First-principles data

Within PET-OMAD-S (machine-learned potential), Sn2SiGe3 [P3m1] (+0.75% biaxial strain in the (0001) plane) is found to have a ΔE vs. the undeformed cell of 1.087 meV atom⁻¹ and a mean in-plane stress σ∥ (positive = tensile) of 0.878 GPa.
Within DFT (r2SCAN), ordered Mg0.25Zn0.75Te [Amm2] (+1.5% isotropic strain within the (001) plane) is found to have a ΔE vs. the undeformed cell of 2.295 meV atom⁻¹ and a mean in-plane stress σ∥ (positive = tensile) of 0.824 GPa.
Within MACE-MPA-0 (machine-learned potential), ordered Cs0.5K0.5Fe2As2 [Cmmm] (uniaxial [100] strain of -2.25%, laterally clamped) is found to have a ΔE vs. the undeformed cell of 3.843 meV atom⁻¹ and a uniaxial stress σ (positive in tension) of -2.667 GPa.
Within Stillinger-Weber (force field), Hg4Zn4S7Se [P3m1] (-3% uniaxial strain along [0001]) is found to have a ΔE vs. the undeformed cell of 5.905 meV atom⁻¹ and a uniaxial stress σ (positive in tension) of -2.642 GPa.
TiWO5 [Cc] (+2.4% biaxial strain in (100), no Poisson relaxation) was studied in PET-MAD-S 1.6 (machine-learned potential), where its ΔE vs. the undeformed cell equals 4.589 meV atom⁻¹ and its mean in-plane stress σ∥ (positive = tensile) equals 2.284 GPa.
HfSnS2Se2 [P2/m] (+1% isotropic strain within the (100) plane) was studied in RPBE (remark: doubtful: it includes the strain energy of another functional's geometry), where its ΔE vs. the undeformed cell equals -3.785 meV atom⁻¹.
Within DFT (PBEsol), CsBa2AsBr2 [P-6m2] (-0.75% isotropic strain within the (0001) plane) is found to have a ΔE vs. the undeformed cell of 0.717 meV atom⁻¹ and a mean in-plane stress σ∥ (positive = tensile) of -0.359 GPa.
ordered Cd0.5Hg0.5Te [R3m] ([1-100] axis strained uniaxially by -0.5%) was studied in Stillinger-Weber (force field), where its ΔE vs. the undeformed cell equals 0.121 meV atom⁻¹ and its uniaxial stress σ (positive in tension) equals -0.232 GPa.
ordered Mg0.5Cd0.5Ga2O4 [F-43m] (-2% isotropic strain within the (001) plane) was studied in GFN1-xTB (tight binding), where its ΔE vs. the undeformed cell equals 2.558 meV atom⁻¹ and its mean in-plane stress σ∥ (positive = tensile) equals -1.825 GPa.
Within DFT (PBEsol), ordered Li0.8Na0.2F [I4/mmm] ([001]–[100] shear strain: +2.25%) is found to have a ΔE vs. the undeformed cell of 0.640 meV atom⁻¹ and a shear stress τ of 1.005 GPa.
ordered Sn0.8Ge0.2S0.6Te0.4 [R3m] (+1% isotropic strain within the (0001) plane) was studied in PET-OMAD-S (machine-learned potential), where its ΔE vs. the undeformed cell equals 0.808 meV atom⁻¹ and its mean in-plane stress σ∥ (positive = tensile) equals 0.507 GPa.
A two-dimensional crystal of SnSb2Se2Te2 (uniaxial ε = +1.6% along the shortest lattice translation) was studied in PET-OMAD-S (machine-learned potential), where its ΔE vs. the undeformed cell equals 0.817 meV atom⁻¹ and its uniaxial stress (tension positive) equals 0.759 N/m.